DFT results

| Formula | Space group | Theory | Net moment [μB per atom] |
|---|---|---|---|
| ScRe3OsSi2 | P2/m | r2SCAN meta-GGA | 0.00 |
| Li3Ni4SnO8 | C2/m | r2SCAN meta-GGA | 0.19 |
| CsWOF5 | I4mm | HSE06+D3 | 0.00 |
| silicon diphosphide (SiP2) | Cmm2 | r2SCAN+rVV10 | 0.00 |